First-principles data

[r2SCAN] hexagonal Pt3YH in P6_3/mmc: intrinsic resistivity at 300 K = 22.9 μΩ cm
[r2SCAN] trigonal Sr2N in P-3m1: intrinsic resistivity at 300 K = 7.6 μΩ cm
[r2SCAN] TiSi in Cmcm: intrinsic resistivity at 300 K = 17.0 μΩ cm [experimental value: TiSi (orthorhombic, Pnma): resistivity = 63 μΩ cm]
[r2SCAN] tetragonal Ni2SrB2N in I4/mmm: intrinsic resistivity at 300 K = 36.6 μΩ cm
[PBEsol] Rh2ZnIn in Fm-3m: intrinsic resistivity at 300 K = 3.6 μΩ cm
[r2SCAN] rhombohedral Ni2Li3Si2 in R-3m: intrinsic resistivity at 300 K = 8.7 μΩ cm
[PBEsol] silver subfluoride (Ag2F) in P-3m1: intrinsic resistivity at 300 K = 13.9 μΩ cm [experimental value: resistivity = 90.9 μΩ cm (in the basal plane, 295 K, conductivity, along metallic layers)]
[r2SCAN] A15 OsNb3 in Pm-3n: intrinsic resistivity at 300 K = 24.1 μΩ cm